Computed values

## Mo$_{3}$Ga(100)/aluminum fluoride (01$\bar{1}$2)
r2SCAN+rVV10 with HSE06 band edges results
remark: this method failed a lab check: a barrier's change between two metals on one substrate
electron barrier height: 1.88 eV
hole barrier height: 8.86 eV

## Ti$_{2}$AlC(0001)/indium phosphide (111)B
r2SCAN+rVV10 with HSE06 band edges results
remark: this method failed a lab check: a barrier's change between two metals on one substrate
electron barrier height: 0.275 eV
hole barrier height: 1.11 eV

## tantalum carbide (100) contact to 1L hafnium diselenide
r2SCAN+rVV10 with HSE06 band edges results
remark: this method failed a lab check: a barrier's change between two contacts, against spectra
electron barrier height: 0.193 eV
hole barrier height: 0.943 eV

## Pm-3m CoGa(110) on Pn-3m Ag2O(110)
r2SCAN+rVV10 with HSE06 band edges results
remark: this method failed a lab check: a barrier's change between two metals on one substrate
electron barrier height: 0.477 eV
hole barrier height: 0.554 eV

## Ba$_{3}$SnO(110)/ScAlN$_{2}$(110) [wurtzite (10-10)]
r2SCAN+rVV10 with HSE06 band edges results
remark: this method failed a lab check: a barrier's change between two metals on one substrate
electron barrier height: 1.04 eV
hole barrier height: 3.17 eV

## triiron silicide (110)/scandium(III) selenide (001)
r2SCAN+rVV10 with HSE06 band edges results
remark: this method failed a lab check: a barrier's change between two metals on one substrate
electron barrier height: 0.164 eV
hole barrier height: 1.08 eV

## aluminum(100) contact to 1L α-In$_{2}$Se$_{3}$ (tetrahedral indium down)
r2SCAN+rVV10 with HSE06 band edges results
remark: this method failed a lab check: a barrier's change between two contacts, against spectra
electron barrier height: 0.336 eV
hole barrier height: 1.20 eV

## iridium monosilicide (010)/scandium fluoride (110)
r2SCAN+rVV10 with HSE06 band edges results
remark: this method failed a lab check: a barrier's change between two metals on one substrate
electron barrier height: 2.60 eV
hole barrier height: 6.19 eV

## scandium trialuminide (111)/barium telluride (100)
r2SCAN+rVV10 with HSE06 band edges results
remark: this method failed a lab check: a barrier's change between two metals on one substrate
electron barrier height: 0.555 eV
hole barrier height: 1.49 eV

## niobium carbide (100)/rubidium germanium iodide (100)
r2SCAN+rVV10 with HSE06 band edges results
remark: this method failed a lab check: a barrier's change between two metals on one substrate
electron barrier height: 0.796 eV
hole barrier height: -0.438 eV

## cobalt monosilicide (111)/sodium selenide (111)
r2SCAN+rVV10 with HSE06 band edges results
remark: this method failed a lab check: a barrier's change between two metals on one substrate
electron barrier height: 1.42 eV
hole barrier height: 1.53 eV

## iridium(111) on an anatase-type titanium dioxide (001) substrate
r2SCAN+rVV10 with HSE06 band edges results
electron barrier height: 0.699 eV